Calculated properties

Formula & Case & Theory & Remark & Net Ir growth per cycle (100 °C) [atoms/nm²] \\
\hline
thermal Ir ALD on Ir(211) with [Ir(hfac)(CO)$_2$] as precursor and B$_2$H$_6$ as co-reactant & doses: 10 Pa for 2 s then 100 Pa for 10 s, with 5 s purges, hfac: hexafluoroacetylacetonate & a mean-field microkinetic model on r²SCAN+rVV10//rev-vdW-DF2 (worse than guessing on published processes) & this model missed its lab check; every site acts as a step edge in the model; the precursor already loosens a ligand as it lands; the model has no sink for the precursor's carbon, so any that stays limits growth; saturation is unsure, as dense layers rebuild the surface; no growth of Ir, with solid B13C2 favoured; that may be false, as this functional puts deposition too far uphill & 0.0054 \\